Computed values

With LDA (VWN), we obtain for Ru₃Ga (Fm3̄m) a DOS near EF (about ±0.2 eV) of 1.161 states/eV per atom, an average band velocity magnitude at EF of 2.003 10⁵ m/s, a near-EF spin polarization of -0.32 % and a maximum spin magnetic moment on a single atom of 0.634 Bohr magnetons.

With DFT-PBEsol, we obtain for La₅CoSn (P4/mmm) (-2.4% biaxial strain in the (001) plane) a 589 nm reflectivity of 62.68 %, a RI at 589 nm of 2.830, a k at 589 nm of 3.958, a RI at 193 nm of 0.823 and a k at 193 nm of 2.115.

With AM05, we obtain for FeIr₂Zn (R3̄m) (spins parallel) a DOS near EF (about ±0.4 eV) of 0.812 states/eV per atom, a near-EF spin polarization of 2.08 % and a maximum spin magnetic moment on a single atom of 2.550 Bohr magnetons.

Calculations on Ta2TiNb12 (I4/m) (-1.5% uniaxial strain along [001]) with r²SCAN+D3(BJ) yield a DOS near EF (about ±0.4 eV) of 1.379 states/eV per atom.